First-principles data

We ran PBEsol on rescaled r²SCAN geometries on the interstitial B-B pair in Cu in No. 225 (108-site supercell, 1.75 Å apart, sharing 2 host neighbours, each B beside 6 Cu) (remark: not checked against measurements; the lone B has another site of nearly the same energy; the interaction reaches far, so further shells and periodic images may matter) and found that its E_b (positive if bound) is 0.365 eV.